Relaxed structures from a DFT study of an ordered monolayer of the carboxylic acid C9H18O2 (R-COOH → RCOO* + ½ H2, R = octyl) on bare WC(0001), ending in W

They can include metastable forms, forms that only their symmetry keeps from distorting, and reference structures, such as a clean host or a free molecule. Many lattices were held, and may come from another functional. Learned potentials proposed many of the starting structures, and made any amorphous part.

A slab (33 C, 34 H, 4 O and 20 W atoms), relaxed in rev-vdW-DF2 with the first 15 atoms held:
91
Lattice="-5.0353 -5.8142 0 2.5176 -4.3607 0 0 0 42" pbc="T T F"
W -2.518 -7.268 1
W 0 -5.814 1
W -2.518 -4.361 1
W 0 -2.907 1
W 0 0 1
C -0.839 -7.268 2.416
C -3.357 -5.814 2.416
C -0.839 -4.361 2.416
C 1.678 -2.907 2.416
C -0.839 -1.454 2.416
W -2.518 -7.268 3.833
W 0 -5.814 3.833
W -2.518 -4.361 3.833
W 0 -2.907 3.833
W 0 0 3.833
C -0.837 -7.266 5.255
C -3.357 -5.813 5.253
C -0.837 -4.359 5.258
C 1.677 -2.907 5.255
C -0.84 -1.454 5.258
W -2.517 -7.27 6.676
W 0.002 -5.812 6.69
W -2.513 -4.359 6.679
W 2.513 -4.363 6.68
W -0.003 -2.906 6.692
C -0.824 -7.271 8.104
C -3.366 -5.801 8.101
C -0.841 -4.362 8.144
C 1.673 -2.926 8.115
C -0.84 -1.454 8.132
W -2.522 -7.259 9.432
W -4.993 -5.817 9.522
W -0.02 -5.82 9.543
W -2.553 -4.368 9.518
W 0.018 -2.902 9.545
O -4.742 -5.674 11.641
O -0.003 -5.497 11.618
O -2.774 -4.557 11.63
O -0.007 -3.24 11.61
C -3.747 -5.128 12.238
C -0.008 -4.365 12.219
C -3.722 -5.125 13.74
C 0.025 -4.361 13.722
H -1.314 -7.327 13.877
H -0.077 -2.219 13.919
H 1.086 -4.481 14.013
H -2.877 -8.136 14.066
H -4.271 -6.005 14.11
H -0.48 -5.274 14.081
H -2.674 -5.214 14.065
H -1.626 -3.02 14.105
C -1.808 -8.203 14.337
C -0.557 -3.107 14.368
C -1.629 -8.184 15.856
C -0.367 -3.111 15.885
H -1.748 -6.04 16.126
H -3.068 -3.905 16.089
H 0.711 -3.197 16.116
H -0.486 -0.968 16.155
H -2.091 -9.093 16.288
H -0.829 -4.02 16.316
H -3.283 -6.876 16.364
H 0.499 -6.163 16.394
C -2.197 -6.954 16.559
C -0.933 -1.882 16.592
C -1.943 -6.975 18.067
C -0.682 -1.896 18.099
H -0.856 -7.058 18.251
H 0.405 -1.981 18.286
H -2.056 -4.835 18.357
H 1.727 -4.116 18.384
H -2.386 -7.892 18.501
H -1.127 -2.81 18.537
H -3.579 -5.675 18.634
H 0.201 -4.95 18.657
C -2.489 -5.753 18.802
C 1.29 -5.031 18.829
C -2.202 -5.769 20.304
C 1.574 -5.045 20.332
H -1.112 -5.848 20.465
H 0.146 -0.764 20.494
H -2.322 -3.614 20.605
H 1.452 -2.89 20.627
H -2.634 -6.683 20.751
H -1.376 -1.598 20.779
H -3.839 -4.469 20.928
C -2.745 -4.54 21.028
H -0.063 -3.746 20.957
C 1.031 -3.815 21.054
H -2.505 -4.557 22.103
H 1.275 -3.829 22.128

A slab (33 C, 34 H, 4 O and 20 W atoms), relaxed in rev-vdW-DF2 with the first 15 atoms held:
91
Lattice="-5.0353 -5.8142 0 2.5176 -4.3607 0 0 0 42" pbc="T T F"
W -2.518 -7.268 1
W 0 -5.814 1
W -2.518 -4.361 1
W 0 -2.907 1
W 0 0 1
C -0.839 -7.268 2.416
C -3.357 -5.814 2.416
C -0.839 -4.361 2.416
C 1.678 -2.907 2.416
C -0.839 -1.454 2.416
W -2.518 -7.268 3.833
W 0 -5.814 3.833
W -2.518 -4.361 3.833
W 0 -2.907 3.833
W 0 0 3.833
C -3.355 -8.722 5.261
C -0.839 -7.266 5.256
C -3.356 -5.82 5.259
C -0.839 -4.359 5.254
C -0.837 -1.451 5.256
W -2.513 -7.272 6.691
W -0.001 -5.815 6.678
W -2.516 -4.362 6.672
W -0.001 -2.905 6.679
W 0.002 -0.003 6.693
C -0.823 -7.264 8.124
C -3.341 -5.814 8.132
C -0.842 -4.358 8.105
C 1.666 -2.908 8.146
C -0.853 -1.457 8.109
W -2.5 -7.312 9.51
W -5.003 -5.828 9.499
W -0.013 -5.779 9.527
W -2.502 -4.355 9.504
W -0.062 -2.898 9.516
O -2.498 -8.853 11.203
C -3.777 -5.065 11.513
O -2.74 -4.228 11.548
O -0.026 -5.449 11.599
O -0.097 -3.19 11.564
C -0.112 -4.314 12.186
H 0.407 -1.027 12.405
H -2.869 -6.686 12.549
C -3.817 -6.119 12.603
C -0.269 -4.256 13.67
H -1.285 -3.858 13.85
H -0.727 -6.344 14.012
C -3.971 -5.524 14.02
H 0.422 -3.482 14.047
H -2.451 -9.418 14.12
H -3.229 -4.719 14.172
H 0.97 -5.922 14.255
C -0.061 -5.562 14.42
H 0.576 -1.647 14.832
H -2.758 -7.022 14.993
C -3.786 -6.618 15.077
C -0.318 -5.342 15.907
H -1.37 -5.029 16.051
H 0.294 -4.484 16.252
H -0.636 -7.403 16.49
C -4.045 -6.214 16.532
H 2.459 -4.425 16.647
H -1.484 -2.489 16.668
C -0.02 -6.538 16.802
H -3.415 -5.346 16.805
H 0.658 -2.432 17.2
H -2.712 -7.693 17.374
C -3.764 -7.372 17.497
C -0.282 -6.213 18.271
H -1.341 -5.915 18.393
H 0.311 -5.318 18.548
C -4.024 -7.065 18.973
H -3.077 -3.878 18.974
H -1.419 -3.284 19.126
H -0.046 -0.957 19.115
C -2.478 -2.984 19.241
H -3.421 -6.188 19.281
H 0.739 -3.309 19.584
H -2.641 -8.539 19.739
C 1.34 -2.432 19.892
C -0.236 -6.967 20.698
H -1.284 -6.631 20.79
H 0.383 -6.089 20.964
C 1.098 -2.14 21.373
H -3.151 -4.606 21.465
H -1.449 -4.103 21.604
H 0.051 -1.845 21.556
H -3.296 -7.131 21.728
C -2.491 -3.748 21.678
H 1.313 -3.021 22.001
H -2.67 -3.441 22.721

A slab (33 C, 34 H, 4 O and 20 W atoms), relaxed in rev-vdW-DF2 with the first 15 atoms held:
91
Lattice="-5.0353 -5.8142 0 2.5176 -4.3607 0 0 0 42" pbc="T T F"
W -2.518 -7.268 1
W 0 -5.814 1
W -2.518 -4.361 1
W 0 -2.907 1
W 0 0 1
C -0.839 -7.268 2.416
C -3.357 -5.814 2.416
C -0.839 -4.361 2.416
C 1.678 -2.907 2.416
C -0.839 -1.454 2.416
W -2.518 -7.268 3.833
W 0 -5.814 3.833
W -2.518 -4.361 3.833
W 0 -2.907 3.833
W 0 0 3.833
C -0.839 -7.266 5.253
C -3.36 -5.814 5.256
C -0.837 -4.358 5.254
C 1.678 -2.909 5.258
C -0.837 -1.453 5.258
W -2.522 -7.27 6.681
W 0.004 -5.813 6.678
W -2.517 -4.363 6.676
W 2.515 -4.36 6.693
W 0.002 -2.905 6.69
C -0.848 -7.254 8.101
C -3.362 -5.833 8.117
C -0.825 -4.364 8.102
C 1.678 -2.908 8.133
C -0.84 -1.454 8.142
W -2.524 -4.353 9.432
W -2.474 -7.27 9.523
W -5.016 -5.811 9.549
W -0.035 -5.819 9.517
W -0.02 -2.913 9.542
O -2.216 -7.122 11.647
O -0.252 -6.003 11.622
O 0.008 -2.598 11.606
O 0.009 -0.339 11.63
C -1.214 -6.585 12.237
C 0.041 -1.472 12.22
C -1.107 -6.675 13.736
C 0.168 -1.533 13.717
H -0.212 -7.291 13.945
H -3.968 -5.397 13.905
H -0.177 -4.728 13.892
H 1.051 -2.169 13.913
H -1.977 -7.222 14.13
H -0.693 -2.103 14.11
C -4.722 -6.008 14.431
C -0.936 -5.32 14.434
H -1.883 -4.755 14.365
H 1.884 -3.992 14.356
H -3.372 -6.755 15.939
C -4.33 -6.201 15.896
H 0.418 -6.047 15.945
C -0.543 -5.499 15.901
H -3.466 -4.239 16.198
H 0.314 -3.53 16.188
H -1.28 -6.153 16.404
H -0.035 -1.042 16.394
H -2.636 -8.73 16.706
C -4.188 -4.91 16.7
C -0.407 -4.2 16.693
H -1.374 -3.663 16.696
H -2.773 -5.71 18.121
C -3.738 -5.167 18.138
H 1.008 -4.986 18.122
C 0.042 -4.446 18.135
H -0.353 -7.578 18.494
H 0.899 -2.49 18.483
H -4.455 -5.851 18.628
H -0.675 -5.13 18.626
C -1.067 -8.265 18.985
H -2.031 -7.724 19.019
C 0.188 -3.18 18.976
H -0.778 -2.643 19.009
H -2.157 -4.753 20.361
C -3.11 -4.196 20.411
H 1.62 -4.017 20.354
C 0.665 -3.463 20.403
H -3.499 -7.31 20.757
H 0.279 -6.59 20.771
H -3.83 -4.872 20.906
H -0.051 -4.141 20.901
C 0.848 -2.203 21.247
C -0.407 -7.3 21.259
H -1.365 -6.778 21.415
H -0.11 -1.681 21.397
H 1.26 -2.437 22.241
H -2.51 -3.177 22.252

A slab (18 C, 17 H, 2 O and 12 W atoms), relaxed in rev-vdW-DF2 with the first 9 atoms held:
49
Lattice="-2.5176 -4.3607 0 2.5176 -4.3607 0 0 0 42" pbc="T T F"
W 0 -5.814 1
W 0 -2.907 1
W 0 0 1
C -0.839 -4.361 2.416
C 1.678 -2.907 2.416
C -0.839 -1.454 2.416
W 0 -5.814 3.833
W 0 -2.907 3.833
W 0 0 3.833
C -0.839 -4.361 5.257
C 1.678 -2.908 5.257
C -0.838 -1.452 5.26
W -0.004 -5.814 6.679
W -2.515 -4.358 6.682
W 0.003 -2.911 6.68
C -0.836 -4.36 8.12
C 1.674 -2.9 8.116
C -0.838 -1.453 8.129
W 0.008 -5.815 9.531
W 0.006 -2.9 9.541
W 0 -0.003 9.496
C -0.821 -1.536 11.363
H -0.249 -8.094 11.507
O 0.324 -5.901 11.517
O -0.203 -2.747 11.55
C -0.122 -0.369 12.053
H -1.568 -4.946 12.164
H 0.661 -4.35 13.294
C 1.746 -4.475 13.433
H -0.384 -6.725 13.562
H 1.9 -5.398 14.027
C -0.213 -7.627 14.173
H -1.632 -3.359 14.287
H 0.551 -3.07 15.423
C 1.653 -3.081 15.545
H -0.654 -5.293 15.583
C -0.427 -6.155 16.241
H 1.877 -3.952 16.191
H 0.675 -6.159 16.36
H 0.334 -1.578 17.487
C -1.082 -5.936 17.604
H -0.897 -3.784 17.613
H -0.845 -6.787 18.271
C -0.651 -4.633 18.277
H 0.45 -4.627 18.379
H -2.396 -4.401 19.568
C -1.295 -4.424 19.646
H -0.974 -3.476 20.107
H -1.031 -5.241 20.337

A slab (18 C, 17 H, 2 O and 12 W atoms), relaxed in rev-vdW-DF2 with the first 9 atoms held:
49
Lattice="-2.5176 -4.3607 0 2.5176 -4.3607 0 0 0 42" pbc="T T F"
W 0 -5.814 1
W 0 -2.907 1
W 0 0 1
C -0.839 -4.361 2.416
C 1.678 -2.907 2.416
C -0.839 -1.454 2.416
W 0 -5.814 3.833
W 0 -2.907 3.833
W 0 0 3.833
C -0.839 -4.361 5.257
C 1.679 -2.907 5.256
C -0.838 -1.454 5.257
W 0.001 -5.813 6.683
W -2.516 -4.361 6.684
W 0 -2.906 6.684
C -0.844 -4.346 8.117
C 1.67 -2.919 8.126
C -0.825 -1.453 8.117
W -0.003 -5.819 9.448
W 2.517 -4.36 9.537
W 0.001 -2.906 9.542
O 2.235 -4.194 11.626
O 0.291 -3.046 11.655
C 1.252 -3.656 12.244
C 1.188 -3.82 13.742
H -1.975 -4.871 13.806
H 0.501 -4.672 13.923
H 0.686 -2.937 14.174
H 0.653 -7.555 14.342
C 0.02 -8.461 14.4
C -0.114 -0.206 15.849
H -0.743 -5.617 15.864
H 1.757 -5.466 15.878
C -1.291 -4.895 16.502
H -0.661 -3.984 16.534
H 1.877 -3.8 16.451
H 0.49 -6.484 17.922
C -1.425 -5.475 17.91
H 0.479 -2.035 17.868
H -1.99 -4.768 18.548
C -0.084 -5.792 18.57
H 0.523 -4.867 18.629
H 1.697 -2.967 19.9
C -0.217 -6.403 19.965
H -0.794 -3.039 19.987
C 1.131 -6.711 20.613
H -0.79 -5.713 20.612
H -0.791 -1.432 20.743
H -1.506 -2.815 21.604

A slab (18 C, 17 H, 2 O and 12 W atoms), relaxed in rev-vdW-DF2 with the first 9 atoms held:
49
Lattice="-2.5176 -4.3607 0 2.5176 -4.3607 0 0 0 42" pbc="T T F"
W 0 -5.814 1
W 0 -2.907 1
W 0 0 1
C -0.839 -4.361 2.416
C 1.678 -2.907 2.416
C -0.839 -1.454 2.416
W 0 -5.814 3.833
W 0 -2.907 3.833
W 0 0 3.833
C -0.839 -4.361 5.256
C 1.678 -2.907 5.258
C -0.839 -1.454 5.257
W 0 -5.815 6.683
W 0.001 -2.908 6.684
W -0.001 -0.001 6.684
C -0.847 -4.35 8.127
C 1.674 -2.921 8.116
C -0.826 -1.455 8.117
W -0.001 -5.813 9.448
W -0.002 -2.907 9.537
W 0 -0.001 9.542
O -0.257 -3.121 11.627
O -2.207 -4.258 11.652
C -1.199 -3.735 12.242
H -1.156 -6.031 13.645
C -1.064 -3.87 13.735
H -0.001 -3.703 13.97
H -1.622 -3.041 14.215
C -1.527 -5.218 14.298
H -0.112 -0.924 14.259
C -1.014 -5.414 15.725
H 0.09 -5.316 15.722
H 1.446 -3.219 15.699
H -1.38 -4.59 16.37
H 0.028 -2.47 16.441
C 1.13 -2.39 16.363
C -0.759 -6.944 17.743
H 0.344 -6.881 17.65
H 1.663 -4.749 17.764
H -1.051 -6.101 18.398
C 1.384 -3.9 18.419
H 0.282 -3.954 18.528
H -1.897 -4.055 19.671
C 2.038 -4.082 19.789
H -0.624 -1.897 19.871
H 1.782 -3.219 20.432
C 1.629 -5.379 20.483
H 0.539 -5.412 20.65
H -0.396 -1.129 21.462

A slab (39 C, 34 H, 4 O and 28 W atoms), relaxed in rev-vdW-DF2 with the first 21 atoms held:
105
Lattice="-7.5529 -7.2678 0 2.5176 -4.3607 0 0 0 42" pbc="T T F"
W -5.035 -8.721 1
W -2.518 -7.268 1
W -5.035 -5.814 1
W 0 -5.814 1
W -2.518 -4.361 1
W 0 -2.907 1
W 0 0 1
C -3.357 -8.721 2.416
C -5.874 -7.268 2.416
C -0.839 -7.268 2.416
C -3.357 -5.814 2.416
C -0.839 -4.361 2.416
C 1.678 -2.907 2.416
C -0.839 -1.454 2.416
W -5.035 -8.721 3.833
W -2.518 -7.268 3.833
W -5.035 -5.814 3.833
W 0 -5.814 3.833
W -2.518 -4.361 3.833
W 0 -2.907 3.833
W 0 0 3.833
C -3.359 -8.725 5.259
C -5.876 -7.268 5.263
C -0.839 -7.268 5.254
C -3.359 -5.815 5.258
C -0.838 -4.359 5.255
C 1.679 -2.907 5.261
C -0.839 -1.452 5.262
W -5.033 -11.623 6.695
W -5.041 -8.722 6.693
W -2.52 -7.269 6.678
W -5.038 -5.819 6.691
W 0.001 -5.812 6.679
W -2.516 -4.361 6.676
W 0.003 -2.908 6.685
C -3.361 -8.742 8.112
C -0.835 -7.257 8.101
C -3.367 -5.814 8.113
C -0.83 -4.352 8.111
C 1.677 -2.906 8.126
C -0.833 -1.445 8.134
C -5.877 -7.269 8.166
W -2.49 -7.273 9.449
W -4.985 -8.731 9.53
W -0.048 -5.818 9.502
W -2.52 -4.377 9.458
W -0.033 -2.901 9.548
W -5.005 -5.79 9.559
W 2.47 -4.362 9.565
H -0.524 -5.517 11.432
C -0.789 -1.533 11.378
O -0.153 -0.315 11.547
O -4.96 -8.397 11.562
O -5.147 -6.163 11.637
O -0.011 -2.642 11.568
H -2.261 -3.744 11.869
C 0.355 -5.953 12.054
C -5.162 -7.31 12.209
H -1.165 -7.372 12.624
C -2.577 -2.955 12.596
H 0.366 -5.169 12.836
H -5.637 -9.545 13.531
C -5.452 -7.409 13.679
H -2.243 -5.447 13.66
H -6.512 -7.113 13.777
H -0.899 -3.314 13.919
C -2.004 -3.319 13.964
C -5.234 -8.809 14.249
H -4.87 -6.639 14.213
H -4.149 -9.013 14.321
H -3.628 -4.664 14.417
C -2.52 -4.685 14.417
H -2.296 -2.546 14.703
H -2.292 -7.25 15.444
H 1.533 -3.892 15.423
H 0.567 -1.561 15.508
C -5.898 -9.011 15.609
H -0.913 -5.159 15.791
C -2.021 -5.129 15.79
C -5.67 -10.415 16.168
H -3.678 -6.459 16.202
C -2.571 -6.494 16.206
H -4.583 -10.591 16.284
H -5.53 -8.261 16.336
H -2.303 -4.371 16.547
H -4.869 -4.734 17.215
H 1.08 -5.553 17.312
H 0.096 -3.227 17.384
C 1.183 -3.399 17.502
C -2.09 -6.958 17.58
H -0.984 -6.972 17.588
H -3.729 -8.329 18.04
C -2.627 -8.336 17.969
C 1.418 -4.804 18.057
H 1.529 -2.652 18.244
H -0.012 -0.612 18.18
H -2.389 -6.211 18.342
H -2.23 -8.668 18.942
H -1.889 -2.877 19.223
H -0.377 -4.896 19.26
C 0.709 -5.061 19.389
C -1.56 -2.105 19.94
H 1.046 -4.31 20.129
H -0.487 -2.273 20.131
H -2.101 -2.274 20.885

A slab (39 C, 34 H, 4 O and 28 W atoms), relaxed in rev-vdW-DF2 with the first 21 atoms held:
105
Lattice="-5.0353 5.8142 0 -2.5176 -7.2678 0 0 0 42" pbc="T T F"
W -2.518 -4.361 1
W -5.035 -2.907 1
W -2.518 -1.454 1
W -5.035 0 1
W 0 0 1
W -2.518 1.454 1
W -5.035 2.907 1
C -3.357 -5.814 2.416
C -3.357 -2.907 2.416
C -5.875 -1.454 2.416
C -0.839 -1.454 2.416
C -3.357 0 2.416
C -5.875 1.454 2.416
C -3.357 2.907 2.416
W -2.518 -4.361 3.833
W -5.035 -2.907 3.833
W -2.518 -1.454 3.833
W -5.035 0 3.833
W 0 0 3.833
W -2.518 1.454 3.833
W -5.035 2.907 3.833
C -3.354 -5.812 5.256
C -3.356 -2.906 5.263
C -5.872 -1.454 5.256
C -0.841 -1.455 5.26
C -3.354 -0.003 5.258
C -5.874 1.453 5.259
C -3.357 2.907 5.257
W -2.516 -4.355 6.692
W -5.029 -2.906 6.685
W -2.518 -1.458 6.698
W -5.035 0.001 6.682
W -0.001 -0.005 6.679
W -2.517 1.456 6.678
W -5.037 2.909 6.687
C -3.351 -5.802 8.092
C -5.868 -1.468 8.105
C -0.849 -1.47 8.136
C -3.352 -0.013 8.107
C -5.877 1.472 8.125
C -3.365 2.922 8.113
C -3.362 -2.905 8.165
W -2.53 -7.237 9.449
W -2.519 1.43 9.448
W -5.075 -2.903 9.533
W -5.039 -0.001 9.464
W -4.983 2.894 9.537
W -2.514 -4.397 9.551
W -2.508 -1.413 9.576
O -2.535 -4.029 11.575
O -5.284 -3.081 11.63
O -2.487 -1.787 11.666
O -4.737 3.08 11.658
C -2.451 -2.933 12.232
C -3.72 3.592 12.247
H -1.938 1.969 13.284
H -5.756 1.264 13.406
H -3.499 1.197 13.576
H -2.302 -5.226 13.745
C -2.246 -3.067 13.72
C -3.545 3.365 13.72
C -2.837 2.01 13.927
C -1.609 -4.424 14.051
H -5.452 -3.085 14.137
H -1.624 -2.22 14.054
H -3.223 -2.95 14.23
H -4.522 3.364 14.227
H -0.981 0.251 14.932
H -4.792 -0.34 15.025
H -6.385 -0.971 15.441
H -2.575 -0.377 15.355
C -2.443 1.779 15.384
C -6.245 1.185 15.509
C -1.834 0.399 15.624
H -4.244 -4.706 15.698
C -5.639 -0.204 15.726
H -5.519 1.959 15.82
H -3.33 1.904 16.035
H -2.089 -4.5 16.17
H -3.73 -2.008 16.646
H -4.974 4.441 16.618
H -5.33 -2.627 17.063
H -1.539 -1.972 17.058
C -1.369 0.185 17.065
C -5.163 -0.468 17.154
H -3.134 -6.315 17.325
C -4.577 -1.868 17.347
C -0.785 -1.204 17.314
H -4.406 0.287 17.436
H -2.218 0.354 17.754
H -6.005 -0.324 17.858
H -2.621 -3.661 18.274
H -3.888 2.84 18.273
H -4.208 -4.317 18.725
C -5.34 4.395 18.75
C -4.097 -2.136 18.775
H -5.461 2.216 18.809
C -3.479 -3.523 18.952
C -4.722 3.015 18.973
H -4.606 5.181 19.005
H -3.363 -1.361 19.06
H -1.152 -1.274 19.444
H -4.946 -2.016 19.473
H -3.12 -3.682 19.981
H -4.328 2.903 19.996

A slab (39 C, 34 H, 4 O and 28 W atoms), relaxed in rev-vdW-DF2 with the first 21 atoms held:
105
Lattice="-7.5529 -7.2678 0 2.5176 -4.3607 0 0 0 42" pbc="T T F"
W -5.035 -8.721 1
W -2.518 -7.268 1
W -5.035 -5.814 1
W 0 -5.814 1
W -2.518 -4.361 1
W 0 -2.907 1
W 0 0 1
C -3.357 -8.721 2.416
C -5.874 -7.268 2.416
C -0.839 -7.268 2.416
C -3.357 -5.814 2.416
C -0.839 -4.361 2.416
C 1.678 -2.907 2.416
C -0.839 -1.454 2.416
W -5.035 -8.721 3.833
W -2.518 -7.268 3.833
W -5.035 -5.814 3.833
W 0 -5.814 3.833
W -2.518 -4.361 3.833
W 0 -2.907 3.833
W 0 0 3.833
C -3.357 -8.722 5.256
C -5.877 -7.269 5.258
C -0.838 -7.267 5.257
C -3.356 -5.814 5.255
C -0.837 -4.36 5.259
C 1.678 -2.91 5.261
C -0.839 -1.454 5.262
W -5.037 -8.723 6.685
W -2.518 -7.267 6.681
W -5.035 -5.816 6.681
W 0.004 -5.812 6.689
W -2.516 -4.359 6.683
W 2.514 -4.363 6.695
W 0 -2.907 6.694
C -3.347 -8.706 8.106
C -5.885 -7.271 8.116
C -0.85 -7.253 8.119
C -3.348 -5.822 8.107
C -0.821 -4.364 8.117
C 1.67 -2.924 8.126
C -0.844 -1.455 8.152
W -2.537 -4.346 9.448
W -4.998 -8.73 9.463
W -5.024 -5.813 9.464
W -0.033 -5.83 9.536
W -0.015 -2.907 9.548
W -2.526 -7.262 9.552
W -7.516 -7.245 9.555
O -0.268 -5.951 11.634
O 0.043 -2.616 11.632
O 0.052 -0.357 11.625
O -2.246 -7.039 11.665
C 0.119 -1.485 12.231
C -1.256 -6.482 12.255
H -5.005 -8.406 13.089
H -5.341 -10.039 13.669
C 0.473 -1.469 13.687
C -1.214 -6.51 13.761
H 0.323 -4.993 13.798
C -5.564 -8.975 13.858
H -3.16 -3.064 14.028
H -2.237 -6.668 14.137
H 0.209 -0.482 14.097
H -0.093 -2.244 14.23
C -0.542 -5.295 14.411
H -1.241 -4.437 14.395
H -2.997 -8.726 14.728
C -5.093 -8.535 15.244
H -5.172 -7.434 15.302
C -3.663 -8.95 15.583
H -3.625 -10.046 15.72
C -0.101 -5.598 15.843
H 1.56 -4.217 15.813
H -2.022 -2.172 15.833
H -5.779 -8.932 16.019
H -0.986 -5.815 16.47
C 0.738 -4.501 16.497
H -3.55 -4.254 16.495
H 0.129 -3.585 16.635
H -3.1 -7.166 16.661
C -3.143 -8.257 16.843
C -4.29 -4.382 17.312
H -4.336 -5.47 17.512
H -3.875 -8.398 17.664
H -6.897 -6.715 17.688
H -0.682 -1.555 17.702
C 1.336 -4.936 17.837
H -1.672 -4.024 18.244
C -5.205 -11.215 18.414
H -1.233 -6.933 18.358
H -5.678 -10.221 18.534
H 0.526 -5.109 18.57
C -3.795 -3.656 18.564
C -2.427 -4.14 19.04
H -2.458 -5.206 19.319
H -2.02 -8.143 19.372
H -6.718 -8.321 19.641
H -5.211 -6.303 19.588
C -7.141 -7.304 19.755
H -2.075 -3.573 19.917
C -6.064 -6.359 20.287
H -3.942 -9.698 20.411
H 2.112 -4.489 20.494
H -5.676 -6.689 21.263

A slab (39 C, 34 H, 4 O and 28 W atoms), relaxed in rev-vdW-DF2 with the first 21 atoms held:
105
Lattice="-7.5529 -7.2678 0 2.5176 -4.3607 0 0 0 42" pbc="T T F"
W -5.035 -8.721 1
W -2.518 -7.268 1
W -5.035 -5.814 1
W 0 -5.814 1
W -2.518 -4.361 1
W 0 -2.907 1
W 0 0 1
C -3.357 -8.721 2.416
C -5.874 -7.268 2.416
C -0.839 -7.268 2.416
C -3.357 -5.814 2.416
C -0.839 -4.361 2.416
C 1.678 -2.907 2.416
C -0.839 -1.454 2.416
W -5.035 -8.721 3.833
W -2.518 -7.268 3.833
W -5.035 -5.814 3.833
W 0 -5.814 3.833
W -2.518 -4.361 3.833
W 0 -2.907 3.833
W 0 0 3.833
C -3.352 -8.724 5.262
C -5.874 -7.269 5.259
C -0.841 -7.265 5.262
C -3.355 -5.816 5.265
C -0.842 -4.358 5.26
C 1.678 -2.908 5.258
C -0.844 -1.456 5.26
W -5.033 -8.728 6.678
W -2.516 -7.27 6.694
W -5.029 -5.819 6.689
W -0.004 -5.81 6.689
W -2.517 -4.356 6.685
W 2.513 -4.364 6.682
W -0.006 -2.903 6.687
C -3.35 -8.734 8.128
C -5.872 -7.283 8.108
C -0.836 -7.249 8.128
C -0.841 -4.343 8.137
C 1.66 -2.917 8.118
C -0.854 -1.469 8.123
C -3.351 -5.801 8.15
W -5.024 -8.77 9.461
W -7.501 -7.28 9.461
W -2.519 -7.288 9.504
W -5.073 -5.848 9.514
W -0.011 -5.78 9.537
W -2.523 -4.309 9.504
W 0.014 -2.888 9.557
O -3.742 -6.497 11.268
O 0.061 -5.514 11.626
O -2.701 -4.533 11.634
O 0.089 -3.252 11.646
C -3.268 -5.558 12.077
C 0.146 -4.389 12.234
H -4.991 -11.273 13.288
C -3.418 -5.798 13.548
H -0.321 -1.357 13.527
H -4.443 -6.169 13.728
C 0.469 -4.423 13.701
H -2.754 -6.657 13.773
C 1.969 -4.706 13.907
H -2.277 -4.005 13.908
H -0.119 -5.219 14.189
H 0.203 -3.453 14.15
C -3.054 -4.594 14.424
H -3.929 -3.925 14.513
H -5.598 -7.639 14.854
C -0.145 -0.194 15.373
H -5.275 -10.759 15.659
H -6.256 -9.036 15.703
C -6.276 -7.932 15.679
H -1.803 -5.803 15.699
C -2.551 -4.993 15.812
H -1.141 -3.366 15.913
H 1.661 -5.106 16.021
H -3.374 -5.424 16.412
H -3.662 -7.852 16.631
C -1.893 -3.839 16.572
H -2.642 -3.052 16.789
H -5.65 -6.273 16.902
C -5.746 -7.371 16.998
C -4.408 -7.953 17.447
H -4.52 -9.039 17.622
H -0.624 -5.2 17.671
H 0.534 -3.014 17.728
H -6.498 -7.54 17.796
C -1.211 -4.28 17.868
H -1.773 -7.785 18.395
H -3.755 -6.201 18.522
C -0.274 -3.225 18.457
H -1.973 -4.563 18.619
H -0.822 -2.271 18.591
C -3.869 -7.283 18.712
C -2.538 -7.862 19.187
H -2.639 -8.927 19.452
H -4.623 -7.372 19.516
H -5.328 -9.825 19.638
H 0.826 -4.637 19.669
C 0.344 -3.647 19.791
H -2.156 -7.329 20.072
C 1.366 -2.645 20.324
H 0.92 -1.64 20.429
H -0.464 -3.792 20.533
H -5.798 -10.21 21.31
